{"formula": "AlAsO4", "sg": "Cmmm", "case": "chlorine-for-oxygen substitution (Cl_O) (next to 2 Al and 1 As), 1/32 substitution", "xc": "AM05", "remark": "doubtful: it includes the strain energy of another functional's geometry", "substitution energy [eV]": 4.9}
{"formula": "CsCl2", "sg": "I4/mmm", "case": "strontium-for-cesium substitution (Sr_Cs), 1/10 substitution", "xc": "r²SCAN", "remark": "doubtful: the cell's symmetry or starting geometry may have kept it from a lower structure", "substitution energy [eV]": -2.6}
{"formula": "Sn5AgAu6", "sg": "Pm", "case": "zinc-for-silver substitution (Zn_Ag), 1/4 substitution", "xc": "GGA-PBEsol", "substitution energy [eV]": -0.4}
{"formula": "Ag4Pd5Pt", "sg": "P4/mmm", "case": "lithium-for-palladium substitution (Li_Pd) (site 1 of 3), 1/20 substitution", "xc": "r²SCAN", "substitution energy [eV]": -0.8}
{"formula": "BiSb3Se4Te2", "sg": "Cm", "case": "nitrogen-for-selenium substitution (N_Se) (site 2 of 4), 1/12 substitution", "xc": "PET-OMat-S+D3(BJ) (machine-learned potential)", "substitution energy [eV]": 2.2}
{"formula": "Cu3Au-type Cu3Pt", "case": "calcium-for-platinum substitution (Ca_Pt), 1/8 substitution", "xc": "MACE-MPA-0 (machine-learned potential)", "substitution energy [eV]": 1.1}
{"formula": "4H-SnS2", "case": "beryllium-for-tin substitution (Be_Sn), 1/8 substitution", "xc": "HSE06+D3(BJ)", "substitution energy [eV]": 0.7}
{"formula": "ZnInGeAs3", "sg": "Cm", "case": "Cu substituting for Zn, 1 in 6", "xc": "HSE", "remark": "doubtful: it includes the strain energy of another functional's geometry", "substitution energy [eV]": 1.1}
{"formula": "L12 FeNi3", "sg": "Pm-3m", "case": "ruthenium-for-iron substitution (Ru_Fe), 1/8 substitution", "xc": "r²SCAN", "substitution energy [eV]": 0.9}
{"formula": "GaN", "case": "arsenic-for-gallium substitution (As_Ga), 1/18 substitution", "xc": "r²SCAN", "substitution energy [eV]": 4.4}
{"formula": "Sn2Ca", "sg": "R-3m", "case": "cadmium-for-tin substitution (Cd_Sn) (6-fold site), 1/16 substitution", "xc": "SevenNet-l3i5 (machine-learned potential)", "substitution energy [eV]": 0.2}
{"formula": "Zn5SSe3Te", "sg": "R3m", "case": "chlorine-for-sulfur substitution (Cl_S), 1/4 substitution", "xc": "r²SCAN", "remark": "doubtful", "substitution energy [eV]": 1.5}
{"formula": "Au3Pd12Mn", "sg": "P4/mmm", "case": "zinc-for-palladium substitution (Zn_Pd) (site 5 of 5), 1/24 substitution", "xc": "r2SCAN+rVV10", "remark": "doubtful: it includes the strain energy of another functional's geometry", "substitution energy [eV]": -1.3}
{"formula": "Zn3Zr", "sg": "Pm-3m", "case": "tungsten-for-zirconium substitution (W_Zr), 1/8 substitution", "xc": "TM", "remark": "doubtful: it includes the strain energy of another functional's geometry", "substitution energy [eV]": 1.2}
{"formula": "CuSrO2", "sg": "Cmcm", "case": "hafnium-for-copper substitution (Hf_Cu), 1/8 substitution", "xc": "r²SCAN", "substitution energy [eV]": -5.0}
{"formula": "Be2SeTe", "sg": "I-42d", "case": "sulfur-for-selenium substitution (S_Se), 1/16 substitution", "xc": "r²SCAN", "substitution energy [eV]": -0.4}
{"formula": "IrPbNaH6", "sg": "F-43m", "case": "platinum-for-iridium substitution (Pt_Ir), 1/4 substitution", "xc": "AM05", "substitution energy [eV]": 1.1}
{"formula": "beta-BeO", "case": "germanium-for-beryllium substitution (Ge_Be), 1/16 substitution", "xc": "HSE", "remark": "doubtful: it includes the strain energy of another functional's geometry", "substitution energy [eV]": 7.5}
{"formula": "chalcopyrite CdGeAs2", "sg": "I-42d", "case": "Zn substituting for Cd, 1 in 10", "xc": "r²SCAN", "substitution energy [eV]": -0.2}
{"formula": "BaMgPt2In", "sg": "I-4m2", "case": "Cd substituting for In, 1 in 5", "xc": "SevenNet-0 (machine-learned potential)", "substitution energy [eV]": 0.4}
{"formula": "AlPd5Y", "sg": "P4/mmm", "case": "silver-for-palladium substitution (Ag_Pd) (12-fold site), 1/20 substitution", "xc": "HSE", "substitution energy [eV]": 0.7}
{"formula": "SiGe", "sg": "P1", "case": "gallium-for-silicon substitution (Ga_Si) (site 6 of 7), 1/14 substitution", "xc": "HSE", "remark": "doubtful: it includes the strain energy of another functional's geometry", "substitution energy [eV]": 0.6}
{"formula": "CuRhMg2Ba4", "sg": "P-6m2", "case": "silver-for-copper substitution (Ag_Cu), 1/4 substitution", "xc": "r²SCAN", "substitution energy [eV]": -0.5}
{"formula": "CuNiTi4", "sg": "P4/mmm", "case": "cobalt-for-nickel substitution (Co_Ni), 1/4 substitution", "xc": "MACE-MPA-0 (machine-learned potential)", "substitution energy [eV]": 0.1}
{"formula": "CaPtSb", "sg": "Pnma", "case": "Si substituting for Sb, 1 in 8", "xc": "r²SCAN", "substitution energy [eV]": 0.1}
{"formula": "NbW3Se5Te3", "sg": "P3m1", "case": "Br substituting for Se (site 3 of 5), 1 in 15", "xc": "optB88-vdW", "remark": "doubtful: it includes the strain energy of another functional's geometry", "substitution energy [eV]": 1.2}
{"formula": "PdBaSiGe2", "sg": "I4mm", "case": "arsenic-for-germanium substitution (As_Ge), 1/10 substitution", "xc": "HSE", "remark": "doubtful: it includes the strain energy of another functional's geometry", "substitution energy [eV]": -0.3}
{"formula": "Li6S2Se", "sg": "C2/m", "case": "oxygen-for-sulfur substitution (O_S), 1/8 substitution", "xc": "DFT-LDA", "remark": "doubtful: it includes the strain energy of another functional's geometry", "substitution energy [eV]": -0.7}
{"formula": "AgC2N3", "sg": "Pnma", "case": "magnesium-for-silver substitution (Mg_Ag), 1/8 substitution", "xc": "r²SCAN", "substitution energy [eV]": -2.1}
{"formula": "Co2Ti2Y", "sg": "I4/mmm", "case": "nickel-for-cobalt substitution (Ni_Co), 1/10 substitution", "xc": "PET-OMat-S (machine-learned potential)", "substitution energy [eV]": -0.1}
{"formula": "La4CaSe5", "sg": "I4/m", "case": "chlorine-for-selenium substitution (Cl_Se) (next to 1 Ca and 5 La), 1/15 substitution", "xc": "GGA-PBEsol", "substitution energy [eV]": 0.6}
{"formula": "Sn3Ge3Se4Te2", "sg": "Cm", "case": "As substituting for Te (next to 4 Ge and 2 Sn), 1 in 6", "xc": "HSE", "remark": "doubtful: it includes the strain energy of another functional's geometry", "substitution energy [eV]": 0.6}